First-principles data

1. Si0.5Ge0.5(100)-(2×1), with one Cl on each dimer atom, etch step (*Si)2(*SiCl)GeCl + Cl2(g) → (*Si)2GeCl2 + *SiCl2 (Cl2 breaking the Ge-Si dimer bond), at a site where one Ge atom starts bonded to Cl at 2.16, Si at 2.40, Si at 2.41, Si at 2.46 Å, 1.22 nm² cell: r²SCAN+rVV10 (remark: one random arrangement of the alloy) germanium-chlorine distance in the transition-state geometry, for the bond that forms 3.86 Å, silicon-chlorine distance in the transition-state geometry, for the bond that forms 2.29 Å, Cl-Cl interatomic distance at the saddle point, a bond the reaction breaks 2.41 Å, Ge-Si separation at the saddle point (bond broken in the reaction) 2.60 Å, lower bound for the TS imaginary mode (magnitude) 135 cm⁻¹